{"compound": "peroxide O-O bond arising from self-trapping of holes (net charge +2) in low-density InGaZnO4 glass (ρ = 5.53 g·cm⁻³)", "system": "Fermi level at the conduction band minimum, against the perfect film", "method": "DD-PBE0", "remark": "a learned potential made the glass; not checked against measurements, and a related check on crystals missed", "standard deviation over sites at the top of the valence band of the formation energy (charge +2) [eV]": 0.35}